| Compound | System | Theory | Remark | Result |
|---|---|---|---|---|
| reaction AlH(acac)* → Al(acac)* + H* on Ni(111) | acac: acetylacetonate | harmonic transition-state theory on RPBE//rev-vdW-DF2 | - | log10 of the backward rate constant in s⁻¹ (300 °C, per site at unit coverages) 11.4 |
| SiH3(NMe2) adsorbed on chlorinated monoclinic HfO2(-111), with 2.3 terminal Cl and 6.9 bridging Cl per nm² | adsorbed without dissociation, 0.76/nm² | HSE06-D3//r²SCAN+rVV10 | not checked against measurements | adsorption energy (negative if bound) -0.55 eV |
| β-Si₃N₄(0001) termination carrying 6.0 NH₂ + 6.0 NH per nm² | C atom (in C12H30HfN3; bonded to 2 H, N and C; one of 6 alike) of the adsorbed product of the step N-H* + Hf(NEt2)4 → N-Hf(NEt2)3* + HNEt2, surface concentration Γ = 0.67 nm⁻² | HSE06 ΔSCF on r²SCAN+rVV10 geometries | not checked against measurements; the product may have lower forms | core-level C 1s binding-energy shift (relative to C bonded to 2 H, N and C in gaseous Hf(NEt2)4) -1.22 eV |
| CH₃N(CH₂)NH₂ adsorbate on Ir(111) | - | optB88-vdW//rev-vdW-DF2 | the same calculation in rev-vdW-DF2 missed its lab check | formation energy (against CH4(g), NH3(g) and H2(g)) 1.67 eV |